{"formula": "CaSnAs₂O₈", "sg": "C2/m, No. 12", "case": "neutral V_As, cell size N_atoms = 48", "xc": "mTASK", "net μ_spin per cell [μB]": 1, "largest local spin magnetic moment μ_spin [μB]": 0.414}
{"formula": "Ba4AuAg2", "sg": "C2/m", "xc": "PET-OMAD-S (machine-learned potential)", "compression modulus [GPa]": 20}
{"formula": "YPt2Pd", "sg": "P4/mmm", "xc": "r2SCAN", "D(E) averaged from about 0.4 eV below to about 0.4 eV above E_F [states/eV per atom]": 0.640}
{"formula": "BaFeCoP₂", "sg": "I-4m2, No. 119", "case": "(100) slab, 5.6 Å slab", "xc": "r2SCAN", "remark": "doubtful", "surface energy [J m-2]": 1.36}
{"formula": "BiGaO₃", "sg": "R-3, No. 148", "case": "(11-20) slab, 7.8 Å slab", "xc": "PBEsol", "valence band maximum below the vacuum level [eV]": 6.09}
{"formula": "chalcopyrite CuInS₂", "case": "vanadium dopant on an indium site, on 1 of 8 sublattice sites", "xc": "PET-OMat-S (machine-learned potential)", "energy of substitution [eV]": 0.03}
{"formula": "MgS", "sg": "Pmmn, No. 59", "xc": "HSE06", "a-axis lattice constant [Å]": 4.042, "b [Å]": 12.39, "c-axis lattice parameter [Å]": 5.872}
{"formula": "Y₄CoAg", "sg": "C2/c, No. 15", "case": "(110) slab, 13.5 Å slab", "xc": "PBEsol", "nearest-neighbor distance averaged over all atoms [Å]": 2.776, "film thickness measured between the outermost atomic centers [Å]": 11.61, "shortest interatomic distance d_min [Å]": 2.619}